| Compound | Case | Theory | Remark | Result |
|---|---|---|---|---|
| entrance-channel complex of the gas-phase HfI4 + HCOOH → Hf(HCOO)I3 + HI protolysis | singlet spin state | ωB97X-D3(BJ) | - | length of the Hf–I bond that is cleaved in the reaction 2.73 Å; Mayer bond order of the reaction's scissile Hf–I bond 0.94; length of the H–O bond that is cleaved in the reaction 0.99 Å; Mayer bond order of the reaction's scissile H–O bond 0.87; d(Hf–O) for the bond formed by the reaction 2.25 Å; bond order (Mayer) of the Hf–O bond formed on going from reactants to products 0.35 |
| bare Ta(110) | C atom (in C3H9Si; bonded to 3 H and Si) of the adsorbed product of the step SiHMe3 → SiMe3* + H*, coverage 0.81 per nm² | RPBE ΔSCF on r2SCAN+rVV10 geometries | its lab check passed, but had no case like this; the product may have lower forms | binding energy of the C 1s photoemission line (zero at the Fermi level, calibrated using one measured line) 283.89 eV |